DFT results

Calculations on the (001) surface of ZnSn2O5 (Cmcm) (10.4 Å film) with rigid-ion Morse (force field) yield a surface energy of 1.99 J/m2.
Calculations on TiSiC₂ (#186) with r²SCAN yield a calculated widest gap near the Fermi level of 1.217 eV and a calculated gap between filled and empty levels of 1.217 eV.
With MACE-MPA-0 (machine-learned potential), we obtain for the (11-20) surface of Na2TaNbO6 (R-3) (8.3 Å film) a surface energy of 1.02 J/m2.
Calculations on a (001) thin film of Ru (film thickness ~9 Å) with r²SCAN yield a density of states within about 0.2 eV of the Fermi level of 1.408 states/eV per atom.
Calculations on the point defect S_Sn⁰ (6-fold site) in Sn₂SO₃ (#166) (supercell size: 24 atoms) with r²SCAN yield a calculated widest gap near the Fermi level of 2.163 eV and a calculated gap between filled and empty levels of 2.163 eV.
Calculations on the point defect Sr_Rb in bcc Rb (1 of 32 replaced) with GGA-PBEsol yield a density of states within about 0.4 eV of the Fermi level of 0.911 states/eV per atom.
With GGA-PBEsol, we obtain for InAlO₃ (#160) a volume of 10.9 Å³/atom.
Calculations on the point defect V_O⁰ (next to 3 Al and 1 Cu) in CuGaAl₄O₈ (#216) (28-atom supercell, referenced to the pure elements) with DFT-LDA yield a formation energy of 5.51 eV.
With GGA-PBE, we obtain for the (1 0 0) surface plane of ordered YSc₀.₅In₀.₅N₂ (#119) (t_film = 7.2 Å) a mean distance to the nearest neighbour of 2.302 Å, a distance between the film's outermost nuclei of 4.767 Å and a shortest distance between two atoms of 2.254 Å.
With PBEsol+D3, we obtain for the (112̄0) surface plane of BiGaO₃ (#161) (t_film = 11.0 Å) an ionization energy of 6.42 eV.
With r²SCAN, we obtain for the (112̄0) surface plane of Ba₂N (#166) (t_film = 9.8 Å) a density of states within about 0.2 eV of the Fermi level of 0.404 states/eV per atom.
With PET-MAD-S 1.6 (machine-learned potential), we obtain for YGaSc3N5 (Cm) a volume of 11.8 Å³/atom.
Calculations on the (0 0 1) surface plane of osbornite (TiN) (t_film = 4.2 Å) with DFT-LDA yield a work function of 2.99 eV. Measurements on TiN (Fm-3m) find a work function of 3.75 eV.
With GGA-PBEsol, we obtain for the point defect Zr_Sc in ordered Sc₀.₂₅In₀.₇₅N (#221) (1 of 4 replaced) a substitution energy of 0.76 eV.
Calculations on the point defect Ta_Mo (site 2 of 2) in W₃Mo₂C₂P₃ (#156) (with 25% tantalum) with rev-vdW-DF2 yield a density of states within about 0.4 eV of the Fermi level of 0.345 states/eV per atom.
With r2SCAN+D3(BJ), we obtain for a nanosheet of As₂S₃ (#2) (layer count 1) an ionization energy of 5.87 eV.